Simulation summary

HISS gives orthorhombic Ru7CoAl8 [Cmmm] a near-Fermi-level density of states (DOS, window half-width ≈ 0.4 eV) of 0.476 states/eV per atom.